{"compound": "BaRuF6", "space_group": "R-3m", "method": "r2SCAN", "remark": "has imaginary modes; without LO-TO splitting", "top zone-centre optical mode [cm⁻¹]": 612}
{"compound": "In3AlSb4", "space_group": "P-43m, cubic", "system": "holes", "method": "HSE06 + SOC", "thermoelectric power (TEP) at 300 K with doping of 1e+18 per cubic centimetre [μV K⁻¹]": 417, "thermoelectric power (TEP) at 300 K with doping of 1e+19 per cubic centimetre [μV K⁻¹]": 226, "thermoelectric power (TEP) at 300 K with doping of 1e+20 per cubic centimetre [μV K⁻¹]": 78, "thermoelectric power (TEP) at 300 K with doping of 1e+21 per cubic centimetre [μV K⁻¹]": 26}
{"compound": "AlVO3", "space_group": "P2_1/m, monoclinic", "method": "HSE06", "high-frequency dielectric constant": 3.59, "refr. index": 1.89, "birefringence magnitude": 0.191, "sub-gap reflectivity R": 0.095, "electronic polarizability volume [Å³ per formula unit]": 5.97}
{"compound": "Ag3PSe4", "space_group": "Pmn2_1, orthorhombic", "system": "holes", "method": "r²SCAN + SOC", "remark": "The undoped crystal's own electrons and holes change the coefficient by 10 μV/K or more up to 10¹⁹ per cm³ at 900 K, and the second set's often at heavier doping and lower temperature too. Those values hang on the gap, and on giving electrons and holes the same relaxation time. r2SCAN usually makes a gap too narrow. HSE06 gives these bands a gap of 1.40 eV", "thermoelectric power (TEP) at 900 K with doping of 1e+18 per cubic centimetre [μV K⁻¹]": 94, "thermoelectric power (TEP) at 900 K with doping of 1e+19 per cubic centimetre [μV K⁻¹]": 522, "thermoelectric power (TEP) at 900 K with doping of 1e+20 per cubic centimetre [μV K⁻¹]": 340, "thermoelectric power (TEP) at 900 K with doping of 1e+21 per cubic centimetre [μV K⁻¹]": 147}
{"compound": "LiMn(SO4)(OH)", "space_group": "P21/c", "system": "at 300 K", "method": "r²SCAN+U", "a-axis κ_ph within one 100 nm crystallite [W m⁻¹ K⁻¹]": 1.6, "κ_L ∥ b (within one 100 nm grain) [W m⁻¹ K⁻¹]": 2.6, "intragranular κ_lat along the c axis (grain size 100 nm) [W m⁻¹ K⁻¹]": 2.3}
{"compound": "Sr2Ca2Bi2S", "space_group": "I4/mmm, tetragonal", "system": "holes", "method": "r²SCAN + SOC", "remark": "The undoped crystal's own electrons and holes change the coefficient by 10 μV/K or more up to 10¹⁸ per cm³ at 900 K, and the second set's often at heavier doping and lower temperature too. Those values hang on the gap, and on giving electrons and holes the same relaxation time. r2SCAN usually makes a gap too narrow", "maximum S²σ/τ at 300 K [×10¹⁰ W/(m K² s)]": 3.6, "maximum S²σ/τ at 600 K [×10¹⁰ W/(m K² s)]": 11, "maximum S²σ/τ at 900 K [×10¹⁰ W/(m K² s)]": 19}
{"compound": "tetragonal inverse spinel Zn2GeO4", "system": "holes", "method": "HSE06 + SOC", "thermoelectric power (TEP) at 600 K with doping of 1e+18 per cubic centimetre [μV K⁻¹]": 805, "thermoelectric power (TEP) at 600 K with doping of 1e+19 per cubic centimetre [μV K⁻¹]": 607, "thermoelectric power (TEP) at 600 K with doping of 1e+20 per cubic centimetre [μV K⁻¹]": 409, "thermoelectric power (TEP) at 600 K with doping of 1e+21 per cubic centimetre [μV K⁻¹]": 215}
{"compound": "Hf5GaSb3", "space_group": "P6_3/mcm, hexagonal", "method": "r2SCAN", "phonon cutoff frequency [cm⁻¹]": 238, "first moment of the normalized phonon density of states [cm⁻¹]": 133, "Debye temperature θ_D from the average phonon frequency [K]": 256, "largest gap in the vibrational density of states (VDOS) [cm⁻¹]": 0, "E_ZPE [meV atom⁻¹]": 24.8, "specific heat at constant volume at 298 K [kJ/(kg K)]": 0.163}
{"compound": "Y2CrSbO7", "space_group": "Imma", "method": "r²SCAN+U and HSE06", "high-frequency dielectric constant": 4.08, "ionic contribution to the dielectric constant": 12.4, "refr. index": 2.02, "birefringence magnitude": 0.046, "sub-gap reflectivity R": 0.114, "electronic polarizability volume [Å³ per formula unit]": 16.0}
{"compound": "Ag5PS4Cl2", "space_group": "Amm2", "system": "electrons", "method": "HSE06 + SOC", "thermoelectric power (TEP) at 900 K with doping of 1e+18 per cubic centimetre [μV K⁻¹]": -469, "thermoelectric power (TEP) at 900 K with doping of 1e+19 per cubic centimetre [μV K⁻¹]": -275, "thermoelectric power (TEP) at 900 K with doping of 1e+20 per cubic centimetre [μV K⁻¹]": -109}
{"compound": "CuScZrSe4", "space_group": "Imma, orthorhombic", "method": "HSE06 + SOC", "intrinsic σ/τ along the a axis at 300 K [×10¹⁸ per Ω m s]": 0.0023, "intrinsic σ/τ along the a axis at 600 K [×10¹⁸ per Ω m s]": 0.12, "intrinsic σ/τ along the a axis at 900 K [×10¹⁸ per Ω m s]": 0.64, "intrinsic electrical conductivity in the b direction divided by the relaxation time at 300 K [×10¹⁸ per Ω m s]": 0.0026, "intrinsic electrical conductivity in the b direction divided by the relaxation time at 600 K [×10¹⁸ per Ω m s]": 0.15, "intrinsic electrical conductivity in the b direction divided by the relaxation time at 900 K [×10¹⁸ per Ω m s]": 0.73}
{"compound": "Sr2TeS", "space_group": "R-3m, rhombohedral", "system": "holes", "method": "HSE06 + SOC", "thermoelectric power (TEP) at 600 K with doping of 1e+18 per cubic centimetre [μV K⁻¹]": 511, "thermoelectric power (TEP) at 600 K with doping of 1e+19 per cubic centimetre [μV K⁻¹]": 316, "thermoelectric power (TEP) at 600 K with doping of 1e+20 per cubic centimetre [μV K⁻¹]": 148, "thermoelectric power (TEP) at 600 K with doping of 1e+21 per cubic centimetre [μV K⁻¹]": 60}